Crystal	Space group	Case	Functional	Remark	Result
CaCdCu₄O₆	Pmm2	+1.5% isotropic strain within the (100) plane	PBEsol+D3(BJ)	-	density of electronic states g(E) within roughly 0.4 eV on either side of the Fermi level 0.296 states/eV per atom
Ta₁₀MoW	C2/m	-	r²SCAN	-	density of electronic states g(E) within roughly 0.4 eV on either side of the Fermi level 1.087 states/eV per atom; maximum zone-centre phonon frequency ω_max of the modelled cell 203.8 cm-1; E_mix (ref. Ta₅Mo and Ta₅W, both P2/m) 0.118 meV/atom
paramontroseite vanadium(IV) oxide	Pnma	shear strain of +3.6% between the [001] and [100] directions	TPSS	-	density of electronic states g(E) within roughly 0.4 eV on either side of the Fermi level 0.463 states/eV per atom; spin polarisation near the Fermi level 97.22 %; maximum local spin moment 1.043 μB
SrLaPd₄As₄	Cmmm	-	TM	-	density of electronic states g(E) within roughly 0.4 eV on either side of the Fermi level 0.372 states/eV per atom
Hf₂NbC₃	C2/m	-	LDA	-	density of electronic states g(E) within roughly 0.4 eV on either side of the Fermi level 0.259 states/eV per atom
CaRhN	P4/mmm	-	MS-PBEl	-	density of electronic states g(E) within roughly 0.4 eV on either side of the Fermi level 0.432 states/eV per atom
Zr₂CrFe₃	R-3m	-	HSE06	not the ground state	density of electronic states g(E) within roughly 0.4 eV on either side of the Fermi level 0.480 states/eV per atom; spin polarisation near the Fermi level -15.81 %; maximum local spin moment 3.347 μB
NiPdIn4	P4/mmm	-	PBEsol	doubtful	density of electronic states g(E) within roughly 0.4 eV on either side of the Fermi level 0.379 states/eV per atom
MgCdInBi	Pmmm	-	optPBE-vdW	-	density of electronic states g(E) within roughly 0.4 eV on either side of the Fermi level 0.429 states/eV per atom; maximum zone-centre phonon frequency ω_max of the modelled cell 162.8 cm-1
Pd₂AuCu₂	C2/m	-	BEEF-vdW	-	density of electronic states g(E) within roughly 0.4 eV on either side of the Fermi level 0.419 states/eV per atom
Ti8NbVCo2	I4/mmm	+3% biaxial strain in the (001) plane	optB88-vdW	-	density of electronic states g(E) within roughly 0.4 eV on either side of the Fermi level 1.593 states/eV per atom
ZrNiSi2	P4mm	-	r²SCAN+rVV10	-	density of electronic states g(E) within roughly 0.4 eV on either side of the Fermi level 0.347 states/eV per atom